DFT results

[GGA-PBEsol] Cr₃Ag₂Se₆Te in P-62m: net magnetic moment μ = 0.15 Bohr magnetons per atom
[DFT-LDA] Fe, (001) thin film, about 10 Å thick: net magnetic moment μ = 2.52 Bohr magnetons per atom
[PBE+U] 1T-MnLi₂O₂, (0001) facet, 10.5 Å film: net magnetic moment μ = 1.00 Bohr magnetons per atom
[WC] CrTiO₄ in Pmn2₁, (1 0 0) facet, 4.4 Å film: net magnetic moment μ = 0.33 Bohr magnetons per atom